We ran r2SCAN+U on BO4V2 in P2_1/c and found that its volume is 9.8 Å³ per atom. We ran r2SCAN+rVV10 on Br6Ca2NaTl in R3 and found that its volume is 32.6 Å³ per atom. We ran r2SCAN on CuHfNS in R-3m and found that its volume is 14.0 Å³ per atom. When LaPtAlGe in Cmcm is calculated with r2SCAN, the volume is 21.1 Å³ per atom. When La2Pt3InSn4 in P-4m2 is calculated with r2SCAN, the volume is 23.5 Å³ per atom. When Hf3Zr3MnTe2 in P-62m is calculated with r2SCAN, the volume is 21.1 Å³ per atom. We ran r2SCAN on Ir5Y4Zr in P4/mmm and found that its volume is 19.5 Å³ per atom. We ran r2SCAN+rVV10 on LaMo6Te8 in R-3 and found that its volume is 25.1 Å³ per atom. When BaMn3O24Sr7Ti5 in Cm is calculated with r2SCAN+U, the volume is 11.7 Å³ per atom. When La12Ru6Sn in Im-3 is calculated with r2SCAN, the volume is 28.8 Å³ per atom. When Ba2O6PuTl in C2/m is calculated with r2SCAN+U, the volume is 18.1 Å³ per atom. When Hf3Pt4Zn2 in C2/m is calculated with r2SCAN, the volume is 17.3 Å³ per atom. When BrIPa in C2/m is calculated with r2SCAN+rVV10, the volume is 31.1 Å³ per atom. We ran r2SCAN+rVV10 on Ba4ClSe3 in I4/mmm and found that its volume is 34.7 Å³ per atom. We ran r2SCAN+rVV10 on BaSr2CaCl8 in Pmmm and found that its volume is 28.2 Å³ per atom. When CoPt8 in I4/mmm is calculated with r2SCAN, the volume is 14.9 Å³ per atom. We ran r2SCAN on NiPd2 in I4/mmm and found that its volume is 13.6 Å³ per atom. When CoS3TlU in Cmcm is calculated with r2SCAN, the volume is 24.0 Å³ per atom. We ran r2SCAN on BaHfS3 in R-3c and found that its volume is 24.7 Å³ per atom. When F7Hg2Rb3 in I4/mmm is calculated with r2SCAN, the volume is 19.7 Å³ per atom. When LaO6Pb2Sb in R-3 is calculated with r2SCAN, the volume is 15.6 Å³ per atom. We ran r2SCAN+rVV10 on LiNSn in C2/m and found that its volume is 14.6 Å³ per atom. When CoRh9V2 in P4/mmm is calculated with r2SCAN, the volume is 13.4 Å³ per atom. When CoIr2Te6 in C2/m is calculated with r2SCAN, the volume is 23.6 Å³ per atom.